Q: What does r²SCAN+rVV10 give for the reaction Al(CH3)3(g) → Al(CH3)2* + CH3* (dissociative adsorption; Al(CH3)2 goes to the Ga atom and CH3 to the As atom) at two top atoms that face each other across a trough (bare Ga and bare As) on GaAs(110) surface without adsorbates (1.35 nm² slab cell)?
A: The length of the new Al-Ga bond in the product is 2.45 Å and the length of the new C-As bond in the product is 1.97 Å.